We ran DFT-r2SCAN on the (110) facet of NaBeB₃O₆ (space group Pna2₁) (top layer O, then Na) and found that its filled surface-state level above Ev is 2.22 eV and its mean in-plane tensile surface stress is -1.1 N/m. When the (130) facet of Zn₃V₂O₈ (space group Cmce) (top layer O (out of ZnO₂), then O (out of VO), Zn, half a plane of O, V (out of VO), O, ZnO (out of ZnO₂) and O) is calculated with DFT-r2SCAN, the filled surface-state level above Ev is 0.28 eV and the mean in-plane tensile surface stress is 1.0 N/m. We ran DFT-r2SCAN on the (110) facet of tolovkite (IrSbS) (space group P2₁3) (top layer S, then Ir) and found that its filled surface-state level above Ev is 0.35 eV, its surface LUMO depth below the bulk conduction band minimum is 1.09 eV and its mean in-plane tensile surface stress is 1.0 N/m. We ran r²SCAN+rVV10 on the (110) surface of Cs2NaYCl6 (space group Fm-3m) (ending in half a plane of Cl over Cs2NaYCl2) and found that its filled surface-state level above Ev is 0.50 eV and its mean in-plane tensile surface stress is -0.1 N/m. We ran DFT-r2SCAN on the (111) facet of spinel MnSc₂S₄ (top layer half a plane of Sc, then Mn and 3 S) and found that its filled surface-state level above Ev is 0.50 eV and its mean in-plane tensile surface stress is 0.0 N/m. When the (0001) facet of Cs₂NaAl₃F₁₂ (space group R3̄m) (top layer half a plane of Na, then Cs) is calculated with DFT-r2SCAN, the filled surface-state level above Ev is 0.59 eV and the mean in-plane tensile surface stress is -0.2 N/m. When the (001) facet of β-TaON (top layer N, then O) is calculated with DFT-r2SCAN, the filled surface-state level above Ev is 0.14 eV and the mean in-plane tensile surface stress is 3.5 N/m. We ran DFT-r2SCAN on the (101) facet of melilite-type Dy₂Be₂GeO₇ (top layer Dy, then O) (remark: 4f levels left out) and found that its filled surface-state level above Ev is 0.77 eV and its mean in-plane tensile surface stress is -0.2 N/m.